Simulation summary

[PET-OMat-S (machine-learned potential)] Al4PN3 [Pm-3m] (remark: doubtful: the cell and its end members may not have kept one structure): AlN–AlP mixing energy (Fm-3m endmembers as reference) = 531.1 meV/atom
[HISS] Al4P3N [Pm-3m] (remark: doubtful: the cell and its end members may not have kept one structure): AlN–AlP mixing energy (Fm-3m endmembers as reference) = 450.0 meV/atom